First-principles data

Calculations on SiHCl3* dissociation to SiHCl2* and Cl* on the Co/Si-terminated CoSi(100) surface at a preadsorbed CO coverage of 3.4 nm⁻² (1.17 nm² cell) with RPBE//rev-vdW-DF2 (remark: an adsorbed state may be short-lived; only an estimate, as no saddle converged) yield an activation barrier relative to the adsorbed reactant of 0.34 eV.

Calculations on an ordered monolayer of the carboxylic acid C13H23F3O2 (R-COOH → RCOO* + ½ H2, R = 12,12,12-trifluorododecyl) on unmodified platinum (111) (5 molecules per nm², 1 per cell) with optB88-vdW on rev-vdW-DF2 geometries (remark: not checked against measurements) yield a grafting energy per molecule from the vapour onto the ungrafted surface (favourable when negative) of -1.67 eV.

With RPBE//r2SCAN+rVV10, we obtain for the reaction Sr(acnac)2* → Sr vacancy + Sr(acnac)2(g) (acnac = 4-iminopent-2-en-2-olate) at a top Sr atom (originally bonded to 7 F) on SrF2 (111) surface (1.29 nm² cell) (remark: not checked against measurements) an energy change on desorption of the etch product of 1.87 eV.

With harmonic transition-state theory on r2SCAN+rVV10//rev-vdW-DF2, we obtain for the reaction AlClI2* → AlI2* + Cl* on Al-terminated Ni2Al3(10-11) (remark: the same calculation in rev-vdW-DF2 missed its lab check on barriers) a log10 of the rate constant of the forward reaction in s⁻¹ at 200 °C of 7.5, a log10 of the rate constant of the forward reaction in s⁻¹ at 300 °C of 8.4, a log10 of the rate constant of the forward reaction in s⁻¹ at 400 °C of 9.0, a lg(k_rev/s⁻¹) at 300 °C, site-normalised, unit coverages of 9.7 and a log₁₀ of the surface reaction probability per collision from the gas phase at 300 °C of 0.0.

With binary-encounter-Bethe (BEB) theory on G0W0 levels//ωB97X-D3(BJ), we obtain for gaseous B(vinyl)2 (name: divinylboron) (remark: not checked against measurements) a peak position of the electron-impact ionization cross section of 68 eV.

Calculations on the ligand transfer F* + BBr3 → Br* + BFBr2, which hands Br to a top Al atom (originally bonded to 6 F) on sixfold-coordinated site on the α-AlF3 (01-12) surface (1.92 nm² cell) with rev-vdW-DF2//r2SCAN+rVV10 (remark: not checked against measurements) yield an E_ads before reaction (negative = bound) of -0.84 eV, an E_rxn, isolated reactants to isolated products of -0.26 eV, a reaction energy before product desorption, relative to the separated reactants of -1.05 eV and a desorption energy of the product molecule of 0.80 eV.

With HSE06, we obtain for a vanadium atom occupying a Ti lattice site in anatase titanium(IV) oxide (charge 0, spin 1/2, about Cs symmetry, nucleus: Ti with 6 O at 1.90 to 1.99 Å, 3.01 Å from the atom with the most spin, mean of 2 alike) (remark: hardly checked against measurements for such a metal) an isotropic hyperfine parameter a for ⁴⁷Ti of -4.67 MHz and a dipolar hyperfine constant T for ⁴⁷Ti (A∥ = a_iso + 2T) of -0.34 MHz.

With HSE06 on r2SCAN geometries, we obtain for an O atom (neighbours Zn at 1.90 Å (which has 3 O), Zn at 2.00 Å (4 O), In at 2.05 Å (4 O); 2.77 Å from the defect) at an O vacancy with one H 2.7 Å away (charge 0; as H on metal; the missing O was bonded to 1 In and 3 Zn; the metals nearest to the vacant site are Zn at 1.9 Å, Zn at 2.0 Å, In at 2.2 Å, Zn at 2.2 Å and Zn at 3.1 Å) in non-crystalline In–Ga–Zn oxide with [In]:[Ga]:[Zn] = 5:1:6 (remark: a learned potential made the glass; it may ionize in a larger cell; this form is never the stable one in HSE06) a s-orbital spin population in the atom's PAW sphere of 0.007 electrons and a p component of the local spin magnetization in the PAW sphere of 0.016 electrons.

With rev-vdW-DF2, we obtain for an ordered monolayer of the phosphonic acid C11H23O3P (R-PO(OH)2 → RPO3H* + ½ H2, R = undec-10-enyl) on bare TiN(100) surface (remark: not checked against measurements; a small difference, which magnifies errors) a reaction energy per additional molecule as coverage goes from 3.20 to 3.74 nm⁻² (negative if favourable) of -4.5 eV and a reaction energy per additional molecule as coverage goes from 3.74 to 4.48 nm⁻² (negative if favourable) of -3.4 eV.

With LC-ωPBE-D3(BJ)/SMD//B3LYP-D4 with no outer waters, we obtain for the aqueous conversion of [WCl2(OH)2(H2O)2] (octahedral, triplet) to [WOCl2(H2O)3] (octahedral, singlet) (balanced by liquid water) (remark: not checked against measurements) a standard ΔG at 25 °C of 42.0 kJ/mol.

Calculations on the surface step AlH3F* + ZrF3* → ZrHF3* + AlH2F* at the Al-terminated (110) facet of D0_23-type ZrAl3 with harmonic transition-state theory on RPBE//rev-vdW-DF2 yield a log₁₀(k1/s⁻¹), forward step, per site with θ = 1 for each adsorbed reactant, T = 200 °C of 12.2, a log₁₀(k1/s⁻¹), forward step, per site with θ = 1 for each adsorbed reactant, T = 300 °C of 12.4, a log₁₀(k1/s⁻¹), forward step, per site with θ = 1 for each adsorbed reactant, T = 400 °C of 12.5 and a lg(k_rev/s⁻¹) at 300 °C, site-normalised, unit coverages of 6.8.

With r2SCAN-D4/SMD//B3LYP-D4, we obtain for the aqueous cleavage of the Si-Ge bond of SiH2(OH)-GeH3 (a cluster model of SiGe) by F⁻ with NH4⁺ (3 further explicit waters, etchant at 1 mol/L, its parts already together, associative path) (remark: this method missed its lab check) a free energy of the pre-reaction complex with respect to the isolated reactants at 25 °C of 11.3 kJ/mol, a Gibbs free energy of the first transition state (Si-F bond formation) relative to the separated reactants at 25 °C of 38.1 kJ/mol, a Gibbs free energy of the first intermediate (adduct) relative to the separated reactants at 25 °C of 30.9 kJ/mol, a free energy of the second transition state (Si–Ge bond breaking) relative to the isolated reactants at 25 °C of 39.6 kJ/mol, a free energy of intermediate 2, with the bond cleaved and a new group on the centre, relative to the isolated reactants at 25 °C of 21.5 kJ/mol and a free energy of the third activated complex (H transfer) relative to the sum of the individual reactant free energies at 25 °C of 12.9 kJ/mol.